Simulation summary

compound; symmetry; system; method; total spin magnetic moment of the cell [Bohr magnetons]; largest on-site spin moment [Bohr magnetons]
RbCdCrCl6; P312; Mn substituting for Cr, 1 in 6; PBEsol; 19; 3.567